ZrTiSi2 (space group Pmc2_1, orthorhombic) (uniaxial strain ε = -1% along [100]) was studied in LDA, where its mean density of states in a window of roughly ±0.2 eV centred on E_F equals 0.311 states/eV per atom, its E(ε) − E(0) equals 1.132 meV atom⁻¹ and its applied uniaxial stress (σ > 0 for tension) equals -2.092 GPa.

AlB7N8 (space group Fmm2, orthorhombic) was studied in PBE+D3(BJ), where its volume per atom equals 9.4 Å3/atom.

Within SevenNet-0+D3(BJ) (machine-learned potential), SrBaZr2O6 (space group Amm2, orthorhombic) is found to have a lowest optical-branch frequency at the BZ center (negative for an imaginary mode) of -29.73 cm^-1.

Cu2GaScO4 (space group P-3m1, trigonal) was studied in TASK, where its calculated E_g equals 1.86 eV.

Within r²SCAN, HgZn3Te4 (space group P3m1) (remark: without LO-TO splitting) is found to have a highest phonon wavenumber at q = 0 (without LO–TO splitting) of 190 cm^-1.

Within GGA-PBEsol, lithium bismuthate (LiBiO3) (space group R3c, rhombohedral) (at the lattice parameters of LiNbO3) (remark: without LO-TO splitting) is found to have a highest phonon wavenumber at q = 0 (without LO–TO splitting) of 668 cm^-1.

molybdenum mononitride (MoN) (space group P6_3/mmc, hexagonal) (+1% biaxial strain parallel to (0001)) was studied in LDA, where its lattice strain perpendicular to the (0001) planes equals -0.564 %.

Within LDA, PtPdSi2 (space group Pmn21) is found to have a mean density of states in a window of roughly ±0.4 eV centred on E_F of 0.252 states/eV per atom and a relative energy E_rel (reference: P21/m ordering) of 2.923 meV atom⁻¹.

Within LDA, Mo3CrN4 (space group C2/m, monoclinic) is found to have a mean density of states in a window of roughly ±0.4 eV centred on E_F of 0.576 states/eV per atom and a largest local magnetic moment (spin contribution) of 0.529 μ_B.

MgCdZnO3 (space group Cm, monoclinic) (uniaxial strain ε = +3% along [001]) was studied in GGA-PBEsol, where its length of lattice vector a equals 11.04 angstrom, its b-axis lattice constant equals 3.281 angstrom, its lattice constant c equals 4.864 angstrom, its ρ equals 5.246 g/cc, its ⟨d_NN⟩ equals 2.008 angstrom and its minimum distance from O to its nearest neighbors equals 1.964 angstrom.

CuZn2O3 (space group C2) was studied in GGA-PBEsol, where its average distance from the Cu site to its 4 nearest neighbors equals 1.959 angstrom.

Au5Cu3Sn8 (space group P-3m1, trigonal) was studied in PET-OMat-S (machine-learned potential), where its volume per atom equals 22.2 Å3/atom.